Within DFT-r2SCAN, In4GaAs5 (100) in I-4 (d_slab = 14.2 Å) is found to have a surface energy of 0.9 J/m2.
Within DFT-PBEsol, Cs4RuO4 (001) in I4/m (d_slab = 8.8 Å) (remark: not the ground state) is found to have a magnetic moment of 0.2 μB/atom.
Co2Pt (100) in C2/m (d_slab = 11.6 Å) was studied in DFT-r2SCAN, where its work function equals 4.7 eV.
Within DFT-r2SCAN, BeAg2SiTeSe3 in P1 is found to have an onset of strong absorption (10 per μm) of 2.555 eV, a reflectance at 589 nm of 27.12 %, a refractive index at 589 nm of 3.171, an extinction coefficient at 589 nm of 0.097, a refractive index at 193 nm of 2.074 and an extinction coefficient at 193 nm of 1.806.
Within DFT-r2SCAN, the (100) surface of Ge2Si2C in Imm2 (7.1 Å film) (remark: doubtful: the cells may differ in a second way, such as a distortion that only some of them made, so their differences needn't come from the stated change) is found to have a density of states within about 0.2 eV of the Fermi level of 0.220 states/eV per atom.
A neutral vacant titanium site (next to 4 Al and 8 Ti) in Ti4CuAl in P4/mmm (supercell of 24 atoms) was studied in r2SCAN+rVV10, where its density of states within about 0.4 eV of the Fermi level equals 0.841 states/eV per atom.
A copper substitutional on manganese in MnRh2S4 in I41/amd (sublattice concentration 1/4) was studied in DFT-r2SCAN, where its lattice constant a equals 7.040 Å, its lattice constant c equals 9.962 Å, its mean distance from the doped site to its 4 nearest neighbours equals 2.323 Å and its change in volume per atom equals -1.593 %.
Within DFT-r2SCAN, a neutral vacant germanium site (site 5 of 5) in Si8Ge5Sn3 in P3m1 (supercell of 64 atoms) (remark: doubtful: the moment doesn't fit the electron count, so bands are partly filled on this k-mesh) is found to have a computed gap between filled and empty levels of 0.000 eV.